Formula	Space group	Case	Method	Remark	Result
PdCl$_2$(s)	Pnnm	etch reaction PdCl2(s) + 2 CH3OH(g) → Pd(OCH3)2(g) + 2 HCl(g)	RPBE//r²SCAN+rVV10	only r2SCAN+rVV10 has a lab check's verdict	overall reaction energy, normalised to the number of atoms removed 2.65 eV
the gas-phase oxygen transfer WCp2 + N2O → WOCp2 + N2	-	-	r²SCAN-D4//ωB97X-D3(BJ)	the same calculation in ωB97M-V missed its lab check on activation energies; spin-contaminated; strong spin-orbit coupling is left out; a far lower saddle may exist	enthalpy barrier at 298 K with respect to the free reactants on the singlet potential energy surface 44.9 kJ/mol
m-ZrO$_2$	-	Os$_{Zr}$, charge +3, spin 1/2, about C1 symmetry, nucleus: Os with 7 O at 1.82 to 2.20 Å, part of the defect and with the most spin	PBEsol on HSE06 geometries	-	spin density integrated over the atom's Voronoi cell 0.560 electrons
amorphous oxide with a metal composition of In:Ga:Zn = 3:1:2	-	Zn atom (bonded to 4 O; to 5 O without the defect; 2.72 Å from the defect) at interstitial H (charge -1; as a hydroxyl; nearest metals In at 2.5 Å, In at 2.6 Å, Zn at 2.6 Å, Zn at 2.7 Å and Zn at 2.7 Å)	LAK on r²SCAN geometries	such values missed their lab check; a learned potential made the glass; metals trap two of the electrons, and in HSE06 such forms are almost never as stable as charge +1; includes a lasting rearrangement of the glass	⁶⁷Zn quadrupole coupling constant (C_Q) 17.9 MHz
reaction Ru(acac)2(CO)2* → Ru(CH3C(O)CC(CH3)O)(acac)(CO)2* + H* on Al-terminated RuAl(100) precovered with 2.5 CH3 per nm²	-	1.61 nm² cell, acac: acetylacetonate	optB88-vdW//rev-vdW-DF2	the same calculation in rev-vdW-DF2 missed its lab check on clean surfaces' barriers; the barrier may be far too high, as the path may not begin at the reactant's lowest pose; the clean surface was searched harder than the layer	change in transition-state energy from the clean surface, with both energies relative to the gas 0.13 eV
beta-Ga$_2$O$_3$	-	N$_{i}$, charge-neutral paramagnetic centers with 1 unpaired electron, N$_{def}$ = 1×10^20 cm^-3	r²SCAN + T-matrix and Boltzmann transport	this method missed its lab check; leaves out scattering by the defect's spin or reorientation; the longest shear waves are probably too slow	average phonon-defect scattering rate at 1 THz due to force-constant changes only 0.21 ns⁻¹
dissociation of adsorbed SiCl2CH2CHCH2 into adsorbed SiClCH2CHCH2 and Cl on the Co/Si-terminated CoSi2(110) surface	-	-	RPBE//rev-vdW-DF2	-	forward barrier E$_a$,fwd, referenced to the adsorbed reactant 0.17 eV
Si-O bond breaking in Si(CH$_2$Cl)(CH$_3$)$_2$-OSiH$_3$ by water attack in aqueous solution, as a cluster model of a silylated oxide or low-k film	-	associative route in pure H₂O, 3 explicit waters in addition to the reactants	PBE0-D3(BJ)/SMD//B3LYP-D4	this method missed its lab check	ΔG‡ at 25 °C (maximum rise in G from the reactants or any prior minimum) 129.7 kJ/mol; log₁₀(k$_{TST}$/s⁻¹) per bond (pure H₂O, 25 °C) -9.9
wurtzite AlN	-	Ta$_{Al}$, overall spin moment 0 μB when the defect charge is +2, 1 μB when it is +1	r²SCAN	such barriers missed their lab check, and real ones can be far lower	Marcus-theory energy barrier to electron capture, initial charge +2 0.49 eV; classical hole capture barrier at charge +1 from the configuration coordinate diagram 1.42 eV; Marcus activation energy for hole capture by the defect in charge state +1 1.33 eV
Al(dmap)I adsorbed on Al-terminated Ni2Al3(10-11)	-	dmap: 1-dimethylamino-2-propoxide	rev-vdW-DF2	-	shortest bond from adsorbate Al to surface Al 2.48 angstrom; d(O_ads–Al_surf), shortest 1.95 angstrom; d(I_ads–Al_surf), shortest 3.16 angstrom; maximum C-C bond length within the adsorbate 1.53 angstrom; internal Al-O bond length of the adsorbate 1.86 angstrom; internal C-O bond length of the adsorbate 1.45 angstrom
bilayer of a-SiO$_2$ on top of a-InGaZnO$_4$	-	Ga vacancy with added 2 H (charge -1; 2.4 Å into the amorphous InGaZnO4 from the interface; nearest its centre are H at 1.3 Å, H at 1.4 Å and O at 1.6 Å) in a stack	PBEsol on HSE06 geometries	atoms' shifts narrowly missed their lab check; one small model of the interface; includes a wider rearrangement of the stack; atoms move off their sites	defect-induced initial-state O 1s core-level shift for one atom 1.6 Å from the defect center -0.36 eV; defect-induced initial-state O 1s core-level shift for one atom 1.8 Å from the defect center 0.40 eV; defect-induced initial-state O 1s core-level shift for one atom 1.9 Å from the defect center -0.91 eV; defect-induced initial-state O 1s core-level shift for one atom 2.0 Å from the defect center 0.25 eV; defect-induced initial-state Ga 2p core-level shift for one atom 2.2 Å from the defect center -0.07 eV; defect-induced initial-state Zn 2p core-level shift for one atom 2.7 Å from the defect center 0.27 eV
TiSi	Pnma	free-standing (100) nanofilm (thickness 2.93 nm), 36-atomic-layer slab, Ti-terminated on both sides, unrelaxed spacing of 0.86 Å to the subsurface Si layer	PBEsol on rescaled r²SCAN geometries	this method missed its lab check on elements' work functions	work function 2.99 eV
bare WC(0001), ending in W	-	ordered monolayer of the carboxylic acid C9H18O2 (R-COOH → RCOO* + ½ H2, R = octyl)	BEEF-vdW on rev-vdW-DF2 geometries	not checked against measurements; a small difference, which magnifies errors; at one density or more, a carboxylate has bent over, and binds through its carbon too	incremental reaction energy per added molecule (3.90 → 4.55 nm⁻², negative if exothermic) -1.1 eV; incremental reaction energy per added molecule (4.55 → 5.47 nm⁻², negative if exothermic) -2.9 eV
amorphous oxide with a metal composition of In:Ga:Zn = 3:2:1	-	O atom (bonded to 1 In, 1 Ga and 2 Zn; 3.08 Å from the defect) at interstitial H (charge +1; as a hydroxyl; nearest metals In at 2.3 Å, In at 2.5 Å, In at 2.6 Å, Zn at 2.7 Å and In at 2.8 Å)	HSE06 on r²SCAN geometries	such values missed their lab check; a learned potential made the glass	electric quadrupole coupling constant C_Q of the O-17 nucleus 2.46 MHz
a-In-Ga-O (cation ratio In:Ga = 1:5)	-	O atom (bonded to 3 Ga; 3.08 Å from the defect) at an O vacancy holding one H (charge -1; as H on metal; the missing O was bonded to 4 Ga; nearest metals Ga at 1.4 Å, Ga at 1.8 Å, Ga at 2.3 Å, Ga at 2.5 Å and Ga at 3.3 Å)	r²SCAN	not checked against measurements; a learned potential made the glass; it may ionize in a larger cell; metals trap two of the electrons, and in HSE06 such forms are almost never as stable as charge +1; without the cell's charged background, about 0.2 eV higher per unit of positive charge; with the core hole its sign may differ	initial-state O 1s core-level binding energy shift relative to the O average in the defect-free film 0.23 eV; initial-state ΔBE(O 1s) vs. the same atom without the defect -0.32 eV
a-In-Zn-O (cation ratio In:Zn = 2:1)	-	In atom (bonded to 6 O; 2.75 Å from the defect) at interstitial H (charge -1; as a hydroxyl; nearest metals Zn at 2.4 Å, In at 2.5 Å, Zn at 2.6 Å, In at 2.8 Å and In at 3.1 Å)	HSE06 on r²SCAN geometries	such values missed their lab check, which had only other elements; a learned potential made the glass; metals trap two of the electrons, and in HSE06 such forms are almost never as stable as charge +1; includes a lasting rearrangement of the glass; the sign means little, as η is near 1	¹¹⁵In NQCC (C_Q) -160 MHz
isolated Ge adatom on Rh(110)	-	-	RPBE	not checked against measurements	adatom binding energy relative to the free atom (negative = bound) -5.140 eV
gaseous Ir(CH3CH(CH3)O)Cl2	-	-	ωB97M-V//ωB97X-D3(BJ)	-	multiplicity of the most stable spin state 1
NbC	Fm$\bar{3}$m	O hopping between interstitial positions, O replacing C at rest, the C atom kicked out, gas reference H$_2$O and H$_2$ at 1 bar each, dilute, no compounds formed	PBEsol + harmonic transition-state theory on rescaled r²SCAN geometries and vibrations	not checked against measurements; the defect's cell may have distorted, which slightly raises its energy; reaching this path from the most stable site may cost more	base-10 logarithm of the permeability in atoms per meter per second at 100 °C -50.9; base-10 logarithm of the permeability in atoms per meter per second at 400 °C -19.1; base-10 logarithm of the permeability in atoms per meter per second at 800 °C -4.2
clean GaN(10$\bar{1}$0) surface	-	ordered monolayer of the carboxylic acid C8H8O2 (R-COOH → RCOO* + H*, R = benzyl, H* on a surface anion), 2.43 × 10¹⁴ molecules/cm², 2 per cell	rev-vdW-DF2	this kind of calculation missed its lab check; such tilts were far too large	average chain tilt angle with respect to the surface normal 86.5 degrees
4H-SiC	-	B$_{C}$–Si$_{C}$ complex, 4H polytype, charge +1, on the C site with 4 Si at 1.89 Å, atom: C with 4 Si at 1.89 to 1.91 Å, 3.3 Å from the defect	HSE06 ΔSCF on r²SCAN geometries	such values missed their lab check	carbon 1s core-electron binding energy minus its value at the same site in the defect-free lattice 0.52 eV; C 1s core-level binding energy shift relative to the average over C sites in the perfect crystal 0.55 eV
HfZrO$_4$	Pc	C$_{O}$–Ti$_{Hf}$ complex, polar orthorhombic phase, Hf and Zr in alternate (001) planes, charge +1, spin 1/2, on the O site with 2 Hf and 1 Zr at a mean 2.11 Å, about C1 symmetry, nucleus: O with 2 Zr at 2.00 to 2.08 Å and 1 Ti at 2.33 Å, 2.64 Å from the atom with the most spin	HSE06	this charge is never the stable one; the sign means little, as η is near 1	¹⁷O NQCC -1.48 MHz; η$_{EFG}$ 0.91
gaseous VCl3(OEt)	-	name: trichloro(ethoxo)vanadium	G0W0@ωB97X-D3(BJ)//ωB97X-D3(BJ)	not checked against measurements	BE of occupied level 7 (levels counted from the highest, degeneracies grouped) 12.4 eV; BE of occupied level 8 (levels counted from the highest, degeneracies grouped) 12.4 eV; BE of occupied level 9 (levels counted from the highest, degeneracies grouped) 12.8 eV; BE of occupied level 10 (levels counted from the highest, degeneracies grouped) 12.9 eV; BE of occupied level 11 (levels counted from the highest, degeneracies grouped) 13.1 eV; BE of occupied level 12 (levels counted from the highest, degeneracies grouped) 13.3 eV
AlSb:O (F-43m, N_O = 5.4×10²⁰ cm⁻³, 3.12% of Sb sites)	-	periodic neutral dopants, r2SCAN+rVV10 lattice of the undoped material, dopant site symmetry 3m, SOC not included	LAK on r²SCAN geometries	not checked against measurements	position of the L conduction-band minimum relative to E$_c$ before doping 0.216 eV; shift of the L-point conduction band valley relative to E$_C$ after doping 0.023 eV; Γ-valley energy relative to the conduction band minimum in the undoped host 0.705 eV